Computed values

Ge$_5$Si$_3$ (space group P3m1, trigonal), uniaxial [11$\bar{2}$0] strain of -1% / PW91 / strain energy 0.979 meV/atom / uniaxial tensile stress (negative in compression) -1.391 GPa